Calculated properties

HSE06 on r2SCAN geometries run on amorphous InGaZnO4, In atom (bonded to 4 O and 1 H; to 5 O without the defect; 2.34 Å from the defect) at an O vacancy holding one H (charge +1; as H on metal; the missing O was bonded to 1 In, 1 Ga and 1 Zn; nearest metals Ga at 1.7 Å, Zn at 2.1 Å, In at 2.3 Å, Zn at 2.8 Å and Zn at 3.0 Å) (remark: such values missed their lab check, which had only other elements; a learned potential made the glass; the sign means little, as η is near 1) finished: C_Q(¹¹⁵In) = -385 MHz
r2SCAN ΔSCF on r2SCAN+rVV10 geometries run on TiN(111), with a full layer of O in the places of the next N, and H on one O in three, Si atom (in C6H19N2Si, which has no bond to the surface; bonded to 2 N and 2 C) of reacted SiMe2(NMe2)2 (turned into C6H19N2Si (with H from the slab, with no bond to the surface)), coverage 1.08 per nm² (remark: its lab check passed, but had no case like this; an idealized termination; other products may be lower; the hole is probably overscreened in this small cell; a charge-transfer final state, so the main line may lie higher) finished: Si 2p3/2 core-level binding energy relative to EF (calibrated against one experimental peak) = 103.38 eV
r2SCAN-D4//PBE0-D3(BJ) run on gas-phase reaction Al(CH3CH(CH2)CH3)2Cl → Al(CH3CH(CH2)CH3)(CH3)Cl + CH3CHCH2 (remark: the same calculation in ωB97M-V missed its lab check on main-group barriers) finished: Eyring activation enthalpy at 298 K (single step) = 125.9 kJ mol⁻¹
DFT (r2SCAN) run on magnesium- and tantalum-codoped wurtzite AlN, with 33.3% and 16.7% of cation sites occupied, respectively, fully relaxed, single Al24Mg16Ta8N48 SQS (remark: not checked against measurements) finished: a lattice parameter = 3.279 Å, unit-cell edge c = 5.022 Å
scalar-relativistic PBE0 run on an isolated pair of neutral Ne and Pb atoms, lowest electronic state found, relative to the separate atoms (remark: not checked against measurements) finished: V(r = 0.6 Å) = 710.2 eV, V(r = 0.7 Å) = 419.5 eV, V(r = 0.8 Å) = 260.4 eV
LAK ΔSCF on r2SCAN geometries run on TaN(001)–amorphous Al2O3–TaN(001) junction with O added at an areal density of 4.8 nm⁻², O atom (bonded to 3 Al at 1.76 to 1.80 Å; bonded to the added Al; 2.0 Å into the amorphous Al2O3 from the electrode's outer plane) at Al on Ta's site (0.3 Å outside the electrode's outer plane) in a stack (remark: atoms' shifts narrowly missed their lab check; one small model of the interface; the stack has a lower, rebuilt form) finished: O 1s core-level shift (CLS) referenced to the same atom in the defect-free cell = 0.75 eV
hybrid DFT (HSE06) run on Σ27 (115)[1-10] symmetric tilt grain boundary in rock-salt MgO (remark: not checked against measurements) finished: separation work = 1.28 J/m2
PBE0-D3(BJ)//ωB97X-D3(BJ) run on the gas-phase dissociative ionization e⁻ + GeH(NMe2) → GeH⁺ + NMe2 + 2 e⁻ (remark: not checked against measurements) finished: 0 K thermochemical threshold energy = 11.07 eV
r2SCAN+rVV10 run on regular Hf-O bond near the interface of orthorhombic Hf0.5Zr0.5O2(100) on amorphous SiO2, 0.2 Å into the orthorhombic Hf0.5Zr0.5O2 from interface 1, total charge 0, reaction: Hf-O + H2 → Hf-H + H-O (remark: one path at one site in one model; not checked against measurements) finished: forward energy barrier = 2.44 eV, reverse reaction barrier = 1.91 eV, energy difference between final and initial states, E_f − Ei = 0.54 eV
r2SCAN+rVV10 on rescaled PBEsol geometries run on Mo (Im-3m, no. 229), [010] step on the (100) surface, one atomic layer in height, derived from (301) without reconstruction, steps separated by terraces of width 4.7 Å (remark: such dipoles came out smaller than the few measured ones) finished: step dipole per period along the edge (positive values lower the work function) = -0.017 D
r2SCAN-D4/SMD//B3LYP-D4 run on acid hydrolysis of the Zr–N bond by aqueous H3O⁺ in the ZrF3-NHZr(OH)3 cluster model of an oxidized zirconium nitride surface, reactants plus 3 explicit H2O, etchant conc. 1 M, hydrolysis route (remark: this method missed its lab check; the change with temperature is unreliable; the metal has fewer neighbors than in many solids, so may react far more easily than its film; the metal may hold too few waters; ωB97M-V's barriers on metals are below measured ones; forms with a further bridge, which can be much lower, were left out) finished: log10(k_Eyring/s⁻¹) per bond at 80 °C with 1 mol/L etchant = 5.0, log10(k_Eyring/s⁻¹) per bond at 160 °C with 1 mol/L etchant = 6.5
r2SCAN + T-matrix and Boltzmann transport run on InAs, Be on the In site (BeIn), net charge -1 per defect, number density 1 x 10^20/cm^3, scattering by free charge carriers excluded (remark: this method missed its lab check on dopants that give free carriers; the defect's scattering is probably a little low; the host's gap nearly or wholly closes in this functional) finished: lattice thermal conductivity κL at 300 K including only the force-constant perturbation of the defect = 19.6 W m-1 K-1